La4SnPbGe4 (P4/m)
functional: DFT (PBEsol)
mean density of states in a window of roughly ±0.2 eV centred on EF: 0.440 states/eV per atom